| Crystal | Symmetry | System | Functional | Remark | Defect formation enthalpy ΔH_f [eV] |
|---|---|---|---|---|---|
| Ba2MnReO6 | I4/mmm | neutral O vacancy (site 1 of 2), 30-atom cell, from the pure elements | DFT-PBEsol | doubtful | 4.50 |
| Cd2Sn2As3Sb | C2, no. 5 | neutral Sn on the Sb site (Sn(Sb)), pure-element reservoirs, 32-atom supercell | DFT (r2SCAN) | - | 0.87 |
| barium peroxide (BaO2) | Cmce, no. 64 | neutral Ba vacancy (V(Ba)) (site 2 of 2), 24-site supercell, μ_O at the O-rich limit | DFT-PBEsol | - | 0.86 |
| Zr3Nb2CN4 | Cm, no. 8 | neutral N vacancy (V(N)) (site 1 of 4), pure-element reservoirs, 30-atom supercell | DFT-PBEsol | - | 2.39 |
| Ca2BiO4 | Fd-3m, no. 227 | neutral Bi vacancy (V(Bi)), pure-element reservoirs, 56-atom supercell | hybrid DFT (HSE06) | doubtful: it includes the strain energy of another functional's geometry | 5.31 |
| Y6As2SbBi3 | P-1, no. 2 | neutral Sb on the As site (Sb(As)), pure-element reservoirs, 36-atom supercell | MS0 | doubtful: it includes the strain energy of another functional's geometry | 0.78 |
| InGa4AlSb6 | P2 | neutral Sb vacancy (next to 4 Ga), 24-atom cell, from the pure elements | r²SCAN+rVV10 | doubtful: it includes the strain energy of another functional's geometry | 2.98 |
| HfNiAuAl | P-3m1 | neutral Al vacancy (next to 6 Ni), 32-atom cell, from the pure elements | hybrid DFT (HSE06) | doubtful: it includes the strain energy of another functional's geometry | 3.65 |
| HfZrAs2S2 | C2 | neutral H interstitial, 30-atom cell, from the pure elements | DFT (r2SCAN) | - | 0.71 |
| Hf3Zr2S9Se | P3m1 | neutral Se interstitial, 45-atom cell, from the pure elements | rVV10 | - | 1.67 |
| YSc2AlN4 | R-3m | neutral Al-on-Sc antisite, 32-atom cell, from the pure elements | PET-OMAD-S (machine-learned potential) | - | 2.20 |
| Rb$_2$KAg$_3$Sb$_2$ | R$\bar{3}$m, #166 | neutral antisite rubidium on the potassium sublattice, 32-atom cell, from the pure elements | DFT (r2SCAN) | - | -0.13 |
| BaAgAlGe2 | I-4m2, no. 119 | neutral Ge on the Al site (Ge(Al)), pure-element reservoirs, 25-atom supercell | DFT-PBEsol | - | 0.41 |
| Ni3AgAl4 | P4/mmm | neutral Ni vacancy (site 2 of 2), 32-atom cell, from the pure elements | BEEF-vdW | doubtful: it includes the strain energy of another functional's geometry | 1.19 |
| cesium hexachloroplumbate(IV) (Cs2PbCl6) | P-3, no. 147 | neutral Cs vacancy (V(Cs)), pure-element reservoirs, 27-atom supercell | DFT (r2SCAN) | - | 6.29 |
| TiVCrMn | F-43m, no. 216 | neutral Ti vacancy (Vac(Ti)), pure-element reservoirs, 32-atom supercell | MACE-MPA-0 (machine-learned potential) | - | 3.24 |